Task: estimate the LDA result for tetragonal Sr2RuTiO6 [P4/mmm, tetragonal] (under biaxial strain of +0.8% in the (001) plane) (remark: doubtful).
Answer: largest spin moment on one atom 0.068 μB

Task: estimate the PBE+U result for orthorhombic AgTi2MnF10 [Fddd, orthorhombic].
Answer: largest spin moment on one atom 4.680 μB

Q: What does PBE give for Hf4IrNi [F-43m]?
A: The largest spin moment on one atom is 0.000 μB.

Q: What does PBEsol give for Mn2Co2N [Cmmm] (+1.5% shear strain between [010] and [100])?
A: The largest spin moment on one atom is 2.068 μB.

Q: What does HSEsol give for orthorhombic BaPbRu2O6 [Imm2, orthorhombic]?
A: The largest spin moment on one atom is 1.126 μB.

Task: estimate the LDA result for orthorhombic Ca3Mn2O7 [Cmcm, orthorhombic] ((001) biaxial strain, ε∥ = -3.6%, ε⊥ = 0).
Answer: largest spin moment on one atom 2.700 μB

Q: What does r2SCAN give for rhombohedral Cr3SbO7 [R3m, rhombohedral]?
A: The largest spin moment on one atom is 2.920 μB.

Task: estimate the PBEsol result for tetragonal LiFeF4 [I41/amd, tetragonal] (remark: not the ground state).
Answer: largest spin moment on one atom 4.109 μB

Task: estimate the PBE+U result for cubic MnCoFe4O8 [F-43m, cubic].
Answer: largest spin moment on one atom 4.470 μB

Q: What does PBE give for CdMn3Te4 [R3m] (+2.4% biaxial strain in the (0001) plane)?
A: The largest spin moment on one atom is 4.375 μB, the energy relative to the unstrained cell is 7.351 meV/atom and the mean in-plane stress, positive in tension is 1.496 GPa.

Task: estimate the PBE result for cubic Cs2LiMnC6N6 [Fm-3m, cubic] ([110] axis strained uniaxially by -3%).
Answer: largest spin moment on one atom 1.796 μB, energy relative to the unstrained cell -0.637 meV/atom and uniaxial stress, positive in tension -0.280 GPa

Q: What does PBE+U give for orthorhombic Sr2MnNiO5 [Ima2, orthorhombic]?
A: The largest spin moment on one atom is 3.650 μB.

Task: estimate the LDA result for Li2NiZrO4 [C2/m] (-2.4% uniaxial strain along [010]).
Answer: largest spin moment on one atom 1.493 μB

Task: estimate the PBE+U result for Li2VO3 [Cc] (spins alternating (001) planes).
Answer: largest spin moment on one atom 0.972 μB

Q: What does PBE+U give for Eu6Zn23Si [Fm-3m]?
A: The largest spin moment on one atom is 6.730 μB.

Q: What does PBE+U give for Y2Ag2Mn3O10 [I4/mmm]?
A: The largest spin moment on one atom is 3.180 μB.

Q: What does HSE06 give for tetragonal K3Mn2Cl7 [I4/mmm, tetragonal]?
A: The largest spin moment on one atom is 4.576 μB.

When unstrained YCrO3 (Pnma) is measured, the ordered moment is 2.96 μB (for Cr, 4.2 K).
Task: estimate the PBE result for orthorhombic YCrO3 (under biaxial strain of -1.5% in the (001) plane) (remark: not the ground state).
Answer: largest spin moment on one atom 2.749 μB, energy relative to the unstrained cell 5.335 meV/atom and mean in-plane stress, positive in tension -4.956 GPa

Task: estimate the vdW-DF-C09 result for tetragonal La2CoSnO6 [P4/mmm, tetragonal] (9 GPa) (remark: doubtful).
Answer: largest spin moment on one atom 0.480 μB

In the lab, unstrained MnAl2O4 (spinel, Fd-3m) shows an ordered moment of 3.58 μB (for Mn, 4.2 K, tetrahedral site, inversion 0.042, not corrected for inversion, neutron diffraction).
Q: What does PBE give for galaxite (MnAl2O4) (constrained to the MnFe2O4 lattice)?
A: The largest spin moment on one atom is 4.442 μB.

Task: estimate the PBE result for cubic Cr7Hg4Zn2Al2 [Fd-3m, cubic].
Answer: largest spin moment on one atom 3.330 μB

Task: estimate the PBE result for cubic Fe21Pt2C6 [Fm-3m, cubic].
Answer: largest spin moment on one atom 2.690 μB

Q: What does PBE+U give for NaV4Mn3O12 [P-1]?
A: The largest spin moment on one atom is 4.470 μB.

Q: What does PBE+U give for Ba5ZrV4O15 [P1]?
A: The largest spin moment on one atom is 1.020 μB.